{"formula": "cadmium telluride", "sg": "P63/m", "xc": "r²SCAN+rVV10", "mean Bader basin volume (Cd) [Å³]": 24.9, "mean Bader basin volume (Te) [Å³]": 47.0}
{"formula": "BaAg2GaSe4", "sg": "I222", "xc": "r²SCAN+rVV10", "mean Bader basin volume (Ag) [Å³]": 21.6, "mean Bader basin volume (Ba) [Å³]": 25.9, "mean Bader basin volume (Ga) [Å³]": 13.7, "mean Bader basin volume (Se) [Å³]": 30.1}
{"formula": "Y3Ni3Ga8", "sg": "Cm", "xc": "r2SCAN", "mean Bader basin volume (Y) [Å³]": 15.3, "mean Bader basin volume (Ni) [Å³]": 16.4, "mean Bader basin volume (Ga) [Å³]": 18.2}
{"formula": "C10H14O4Pd", "sg": "P21/c", "xc": "r²SCAN+rVV10", "mean Bader basin volume (Pd) [Å³]": 18.2, "mean Bader basin volume (H) [Å³]": 6.3, "mean Bader basin volume (C) [Å³]": 9.0, "mean Bader basin volume (O) [Å³]": 14.6}
{"formula": "Ca2Rh3Cu", "sg": "R-3m", "xc": "r2SCAN", "mean Bader basin volume (Ca) [Å³]": 12.8, "mean Bader basin volume (Rh) [Å³]": 21.0, "mean Bader basin volume (Cu) [Å³]": 15.3}
{"formula": "La2ZnAl3", "sg": "P63/mmc", "xc": "r2SCAN", "mean Bader basin volume (La) [Å³]": 23.6, "mean Bader basin volume (Zn) [Å³]": 21.5, "mean Bader basin volume (Al) [Å³]": 21.2}
{"formula": "Ni3PdSi4", "sg": "P21/m", "xc": "r2SCAN", "mean Bader basin volume (Ni) [Å³]": 12.1, "mean Bader basin volume (Pd) [Å³]": 16.6, "mean Bader basin volume (Si) [Å³]": 12.1}
{"formula": "copper chromium disulfide", "sg": "P3m1", "xc": "r2SCAN", "mean Bader basin volume (Cu) [Å³]": 13.2, "mean Bader basin volume (Cr) [Å³]": 9.8, "mean Bader basin volume (S) [Å³]": 21.2}
{"formula": "MgPt5Ga", "sg": "P4/mmm", "xc": "r2SCAN", "mean Bader basin volume (Mg) [Å³]": 4.9, "mean Bader basin volume (Pt) [Å³]": 19.2, "mean Bader basin volume (Ga) [Å³]": 10.3}
{"formula": "LaPdAl3", "sg": "I-4m2", "xc": "r2SCAN", "mean Bader basin volume (La) [Å³]": 23.0, "mean Bader basin volume (Pd) [Å³]": 27.2, "mean Bader basin volume (Al) [Å³]": 17.2}
{"formula": "CeRh2O5", "sg": "Pnma", "xc": "r2SCAN", "mean Bader basin volume (Ce) [Å³]": 15.1, "mean Bader basin volume (Rh) [Å³]": 11.7, "mean Bader basin volume (O) [Å³]": 10.5}
{"formula": "Li3LuBr6", "sg": "C2", "xc": "r²SCAN+rVV10", "mean Bader basin volume (Li) [Å³]": 3.9, "mean Bader basin volume (Lu) [Å³]": 13.8, "mean Bader basin volume (Br) [Å³]": 37.4}
{"formula": "NaBi5Ta4O18", "sg": "Cm", "xc": "r2SCAN", "mean Bader basin volume (Na) [Å³]": 8.0, "mean Bader basin volume (Bi) [Å³]": 18.4, "mean Bader basin volume (Ta) [Å³]": 9.1, "mean Bader basin volume (O) [Å³]": 13.4}
{"formula": "Ba6IrPdAu2", "sg": "R3", "xc": "r2SCAN", "mean Bader basin volume (Ba) [Å³]": 37.1, "mean Bader basin volume (Ir) [Å³]": 45.4, "mean Bader basin volume (Pd) [Å³]": 46.2, "mean Bader basin volume (Au) [Å³]": 48.4}
{"formula": "Tl2NiPd3Se6", "sg": "P-3m1", "xc": "r2SCAN", "mean Bader basin volume (Tl) [Å³]": 27.8, "mean Bader basin volume (Ni) [Å³]": 10.5, "mean Bader basin volume (Pd) [Å³]": 17.6, "mean Bader basin volume (Se) [Å³]": 25.8}
{"formula": "La2MgGe3", "sg": "Pnma", "xc": "r2SCAN", "mean Bader basin volume (La) [Å³]": 24.1, "mean Bader basin volume (Mg) [Å³]": 7.2, "mean Bader basin volume (Ge) [Å³]": 32.0}
{"formula": "K8In11", "sg": "R-3c", "xc": "r2SCAN", "mean Bader basin volume (K) [Å³]": 27.8, "mean Bader basin volume (In) [Å³]": 46.8}
{"formula": "La4N2Te3", "sg": "Pnma", "xc": "r²SCAN+rVV10", "mean Bader basin volume (La) [Å³]": 22.9, "mean Bader basin volume (N) [Å³]": 17.0, "mean Bader basin volume (Te) [Å³]": 43.8}
{"formula": "ZnSn2F6", "sg": "C2/m", "xc": "r²SCAN+rVV10", "mean Bader basin volume (Zn) [Å³]": 9.1, "mean Bader basin volume (Sn) [Å³]": 20.0, "mean Bader basin volume (F) [Å³]": 13.3}
{"formula": "Ti6NbGa5", "sg": "Immm", "xc": "r2SCAN", "mean Bader basin volume (Ti) [Å³]": 11.8, "mean Bader basin volume (Nb) [Å³]": 19.9, "mean Bader basin volume (Ga) [Å³]": 19.9}
{"formula": "Ir2NbGa", "sg": "I4/mmm", "xc": "r2SCAN", "mean Bader basin volume (Ir) [Å³]": 18.4, "mean Bader basin volume (Nb) [Å³]": 11.8, "mean Bader basin volume (Ga) [Å³]": 11.4}
{"formula": "arsenopyrite-type RuAsS", "xc": "r2SCAN", "mean Bader basin volume (Ru) [Å³]": 14.6, "mean Bader basin volume (As) [Å³]": 17.3, "mean Bader basin volume (S) [Å³]": 16.8}
{"formula": "YbSc3(BO3)4", "sg": "P-1", "xc": "r2SCAN", "mean Bader basin volume (Yb) [Å³]": 12.0, "mean Bader basin volume (Sc) [Å³]": 8.5, "mean Bader basin volume (B) [Å³]": 1.5, "mean Bader basin volume (O) [Å³]": 13.6}
{"formula": "filled skutterudite CaRu4As12", "xc": "r2SCAN", "mean Bader basin volume (Ca) [Å³]": 14.1, "mean Bader basin volume (Ru) [Å³]": 16.8, "mean Bader basin volume (As) [Å³]": 19.1}
{"formula": "Tl2Cr2VSe6", "sg": "C2/m", "xc": "r2SCAN", "mean Bader basin volume (Tl) [Å³]": 29.7, "mean Bader basin volume (Cr) [Å³]": 10.8, "mean Bader basin volume (V) [Å³]": 10.5, "mean Bader basin volume (Se) [Å³]": 28.9}
{"formula": "Sr2InTaO6", "sg": "C2/m", "xc": "r2SCAN", "mean Bader basin volume (Sr) [Å³]": 16.3, "mean Bader basin volume (In) [Å³]": 11.0, "mean Bader basin volume (Ta) [Å³]": 8.8, "mean Bader basin volume (O) [Å³]": 13.7}
{"formula": "ordered Mg0.4Zn0.6", "sg": "Fdd2", "xc": "r2SCAN", "mean Bader basin volume (Mg) [Å³]": 7.2, "mean Bader basin volume (Zn) [Å³]": 24.4}
{"formula": "Sc8CN3", "sg": "R-3m", "xc": "r2SCAN", "mean Bader basin volume (Sc) [Å³]": 13.3, "mean Bader basin volume (C) [Å³]": 18.2, "mean Bader basin volume (N) [Å³]": 15.3}
{"formula": "CoIn2IO8", "sg": "Cmmm", "xc": "r2SCAN", "mean Bader basin volume (Co) [Å³]": 8.8, "mean Bader basin volume (In) [Å³]": 11.4, "mean Bader basin volume (I) [Å³]": 8.5, "mean Bader basin volume (O) [Å³]": 12.9}
{"formula": "La5PdSe4", "sg": "I4/mmm", "xc": "r²SCAN+rVV10", "mean Bader basin volume (La) [Å³]": 23.4, "mean Bader basin volume (Pd) [Å³]": 33.6, "mean Bader basin volume (Se) [Å³]": 32.5}
{"formula": "Ti6CuGa", "sg": "P4/mmm", "xc": "r2SCAN", "mean Bader basin volume (Ti) [Å³]": 13.8, "mean Bader basin volume (Cu) [Å³]": 21.3, "mean Bader basin volume (Ga) [Å³]": 22.9}
{"formula": "BaCdV2O7", "sg": "Pnma", "xc": "r2SCAN", "mean Bader basin volume (Ba) [Å³]": 24.1, "mean Bader basin volume (Cd) [Å³]": 15.2, "mean Bader basin volume (V) [Å³]": 7.5, "mean Bader basin volume (O) [Å³]": 15.6}